First-principles data

crystal	space group	case	theory	remark	electron work function [eV]	experiment
(010)-oriented marcasite-type ruthenium diantimonide surface	-	6.7 Å thick	PBEsol	-	4.73	-
(010)-oriented orthorhombic PdPtSi2 surface	Pmc21	6.1 Å thick	revPBE	-	4.63	-
ScTaMnCo	P4mm	(110) surface, 4.3 Å film	PBEsol	doubtful	3.76	-
Ag	Fm-3m	(001) surface, 10.1 Å film	PBEsol	-	4.41	work function = 4.64 eV (fcc, single crystal, (001) face)
(110)-oriented tetragonal C3Ta2V surface	I4/mmm	8.7 Å thick	PBEsol	-	3.83	-
(001)-oriented tetragonal MoW2 surface	I4/mmm	9.4 Å thick	PBEsol	-	4.26	-
orthorhombic titanium monosilicide (TiSi)	Cmmm	(010) surface, 6.2 Å thick	r2SCAN	-	3.56	-
RuIr	Pmmn	(001) surface, 14.2 Å film	rev-vdW-DF2	-	5.05	-
(110)-oriented tetragonal AlAuGa surface	P4mm	12.9 Å thick	PBEsol	-	4.66	-
orthorhombic titanium monoselenide (TiSe)	Pnma	(100) surface, 9.6 Å thick	PBE	-	4.54	-
(010)-oriented orthorhombic BCo2PW2 surface	Pmn21	17.5 Å thick	PBEsol	-	5.04	-
(110)-oriented B2 CoFe surface	-	4.0 Å thick	LDA	-	4.49	-
hafnium diselenide (HfSe2)	-	Br atom occupying a Se lattice site in a sheet, with 4.17% bromine	PBEsol	-	5.02	-
(10-10)-oriented NiAs-type BiNi surface	P63/mmc	14.2 Å thick	PBE	-	4.16	-
(001)-oriented orthorhombic N3TiZr2 surface	Immm	18.9 Å thick	LDA	-	3.23	-
(110)-oriented tetragonal LaNiSi surface	I41md	5.9 Å thick	PW91	-	2.91	-